Calculations on Y4ZrAl5 (P4/mmm, tetragonal) with LDA (remark: doubtful: it includes the strain energy of another functional's geometry) yield a formation energy of -0.42 eV per atom. With PBEsol, we obtain for Heusler MnRu2Sn (remark: not the ground state) a formation energy of -0.08 eV per atom. Calculations on ordered MoS0.25Te1.75 (P3m1, trigonal) with r2SCAN+rVV10 yield a formation energy of -0.37 eV per atom. Calculations on Sn3NiN (Cmcm, orthorhombic) with optPBE-vdW yield a formation energy of 0.24 eV per atom. Calculations on Ba2Cd2P2O (I4/mmm, tetragonal) with r²SCAN yield a formation energy of -1.07 eV per atom. With optB86b-vdW, we obtain for Zr2TiRh9 (P-3m1, trigonal) (remark: doubtful: it includes the strain energy of another functional's geometry) a formation energy of -0.67 eV per atom. Calculations on YInAl2N4 (I-4, tetragonal) with PBEsol yield a formation energy of -1.09 eV per atom. With HSE06, we obtain for Li2SrPbSb2 (P-3m1, trigonal) a formation energy of -0.72 eV per atom. With LDA, we obtain for ZnTl2Se4 (P-42m, tetragonal) (remark: doubtful: it includes the strain energy of another functional's geometry) a formation energy of -0.27 eV per atom. With HSE06, we obtain for ordered Al0.5Ga1.5Se3 (Cm, monoclinic) a formation energy of -0.78 eV per atom. With PET-OMat-S+D3(BJ) (machine-learned potential), we obtain for ordered SrTe0.25Se0.75 (R-3m, rhombohedral) a formation energy of -2.02 eV per atom. With PET-OMAD-S (machine-learned potential), we obtain for MgZnY (P-62m, hexagonal) a formation energy of -0.11 eV per atom. Calculations on RuZn2Ge (P63/mmc) with HSE06 yield a formation energy of -0.19 eV per atom. Calculations on Cu2MgSiSe2Te2 (Fmm2, orthorhombic) with PBEsol yield a formation energy of -0.36 eV per atom. With WC, we obtain for Cd4SeTe3 (Cmmm) a formation energy of -0.30 eV per atom. Calculations on LaMn2Ga2 (I4/mmm, tetragonal) with PBEsol (remark: not the ground state) yield a formation energy of -0.19 eV per atom. With vdW-DF-cx, we obtain for Cs2VOF5 (I4mm, tetragonal) a formation energy of -3.09 eV per atom. With r²SCAN, we obtain for aluminium selenide (I41md, tetragonal) a formation energy of -1.00 eV per atom. Experiment gives Al2Se3 (phase not stated) a formation enthalpy of -135 kcal/mol, or -1.17 eV/atom (298 K). With r2SCAN+D3(BJ)-ATM, we obtain for Ca2BiSbO6 (R-3) a formation energy of -2.26 eV per atom. With PBEsol, we obtain for KSrBi (F-43m, cubic) a formation energy of -0.64 eV per atom. Calculations on Ba2LaPdO6 (Fm-3m, cubic) with r²SCAN yield a formation energy of -2.30 eV per atom. With HSE06, we obtain for RbAgC2 (P4/mmm, tetragonal) a formation energy of 0.34 eV per atom. Calculations on ordered Cd0.75Hg0.25S0.5Se0.5 (Pmm2, orthorhombic) with PBEsol yield a formation energy of -0.50 eV per atom. Calculations on ScHf5 (P-62m) with OFR2 yield a formation energy of -0.01 eV per atom.